compound  space group  system  theory  remark  result
tetragonal SnZnCu2O4  P4mm  at 6 GPa  PBE+D3(BJ)+U  doubtful: the cell's symmetry or starting geometry may have kept it from a lower structure  density of states within about 0.2 eV of the Fermi level 0.326 states/eV per atom
Cd5SSe2Te2  R3m  -1% uniaxial strain along [0001]  SevenNet-0 (machine-learned potential)  -  volume 31.5 Å³ per atom
MgZnO2  P-6m2  +1.6% uniaxial strain along [0001]  rigid-ion Morse (force field)  without LO-TO splitting  highest zone-center phonon 610 cm⁻¹
rhombohedral Zn2SbBr  R-3m  on the lattice of Zn2AsBr  DFT-r2SCAN  doubtful  density of states within about 0.2 eV of the Fermi level 0.242 states/eV per atom; mean Fermi velocity 9.260 10⁵ m/s